O_i in 2H-molybdenum(IV) telluride in P6_3/mmc (growth conditions chosen to minimise the dopant's formation energy, O chemical potential -2.78 eV referenced to the element) was studied in r2SCAN+rVV10 with HSE06 band edges (remark: a lower state may be missing; not checked against measurements), where its formation energy with Fermi level at valence band top (charge +2) equals 2.51 eV, its formation energy with Fermi level at valence band top (charge 0) equals 2.07 eV, its formation energy with Fermi level at valence band top (charge -1) equals 3.26 eV and its formation energy with Fermi level in mid gap equals 2.07 eV.